Computed values

Q: What does OFR2 give for Ga2Au2Sn in P3m1 (remark: doubtful: it includes the strain energy of another functional's geometry)?
A: The formation energy from the elements is -0.03 eV/atom.